Calculations on the ligand transfer F* + Zn(CH3)2 → CH3* + ZnF(CH3), which hands CH3 to a top Sc atom (originally bonded to 5 F) on ScF3(100) at its fivefold site (1.62 nm² cell) with ωB97M-V//r²SCAN+rVV10 (remark: not checked against measurements) yield an initial-state adsorption energy E_ads (negative values indicate binding) of -1.27 eV and an energy change of reaction at infinite separation of reactants and products, using the lowest-energy form of the surface found of 1.73 eV.